First-principles data

| Compound | Symmetry | Functional | Remark | Calculated band gap [eV] |
|---|---|---|---|---|
| Al4InP3Se3 | Pmm2 | GW (G0W0@HSE06) | doubtful: the step to a band edge, which was taken from another method's bands, may not hold here | 2.28 |